Within r2SCAN meta-GGA, Cu5ZnSb [P4/mmm] is found to have an elastic modulus c11 of 123 GPa, an elastic modulus c12 of 123 GPa, an elastic modulus c13 of 100 GPa, an elastic modulus c33 of 164 GPa, an elastic modulus c44 of 49.3 GPa and an elastic modulus c66 of 78.5 GPa. FeSb4 [C2221] was studied in r2SCAN shifted to the HSE06 gap, where its n(0) equals 5.25, its clamped-ion dielectric permittivity ε(∞) equals 27.6, its refractive index at a wavelength of 589 nm equals 5.23, its birefringence Δn at long wavelengths equals 0.098, its double refraction for 589 nm light equals 0.186 and its direct absorption edge (α = 1 μm⁻¹) equals 0.97 eV. Within r2SCAN meta-GGA, InSnF5 [Immm] is found to have a NN In–F separation of 2.05 Å and a NN Sn–F separation of 2.28 Å. Within r2SCAN+rVV10, Th2CCl3 [C2/m] is found to have a G of 20.3 GPa, a Young's modulus of 51.7 GPa, a lateral contraction ratio ν of 0.27, a crystal density of 6.31 g/cm^3, a bulk modulus of 33.4 GPa and a universal anisotropy index A^U of 1.4. Within r2SCAN+U, Mg2MnWO6 [R3] is found to have an electric field gradient Vzz at Mn of 3.60 ×10²¹ V/m², an EFG asymmetry (Mn) of 0.00, an absolute value of the nuclear quadrupole coupling constant of manganese of 28.8 MHz, a highest Mn NQR frequency of 8.63 MHz, an electric field gradient Vzz at W of 7.44 ×10²¹ V/m² and an EFG asymmetry (W) of 0.00. manganese(IV) sulfate [R3] was studied in r2SCAN+U, where its elastic modulus c15 equals -0.3 GPa. Sc5HfRh6 [Cmmm] was studied in r2SCAN meta-GGA, where its DOS at EF with SOC equals 0.49 per eV per atom and its binding energy per atom relative to free atoms (SOC included) equals 5.85 eV atom⁻¹. Within r2SCAN meta-GGA, LaY2InC [P4/mmm] is found to have an average volume per atom of 25.7 A^3/atom. LiVCl2F4 [I4/mmm] was studied in r2SCAN+rVV10, where its enthalpy of formation equals -2.51 eV atom⁻¹. Within r2SCAN meta-GGA, Y8Ge3PSe4 [R-3m] is found to have a G of 51.6 GPa, a Young's modulus of 126 GPa, a lateral contraction ratio ν of 0.22, a crystal density of 5.36 g/cm^3, a bulk modulus of 74.8 GPa and a universal anisotropy index A^U of 0.39. Within GW (G₀W₀@r2SCAN), MgCdSn2P4 [I-4] is found to have a computed band gap of 1.78 eV. Within r2SCAN meta-GGA, Hf3Zr2Sn [Cmmm] is found to have a Fermi-level density of states of 0.66 per eV per atom. Ag3HfF8 [Pm-3m] was studied in r2SCAN meta-GGA, where its magnetization equals 0.072 T and its spin polarization P at the Fermi energy equals -100 %. Within r2SCAN+rVV10, KPb2NpCl8 [P2/m] is found to have a total magnetic moment per atom of 0.33 μ_B/atom. AcPt2Si2 [P4/nmm] was studied in r2SCAN meta-GGA, where its mean Bader atomic volume of actinium equals 22.4 Å3, its mean Bader atomic volume of platinum equals 23.3 Å3 and its mean Bader atomic volume of silicon equals 13.5 Å3. Within r2SCAN meta-GGA, MgMnFe2C [P4/mmm] is found to have a N_3d(EF) of Mn in states/(eV·Mn atom) of 0.39, a N_3d(EF) of Fe in states/(eV·Fe atom) of 0.67 and a N_2p(EF) of C in states/(eV·C atom) of 0.18.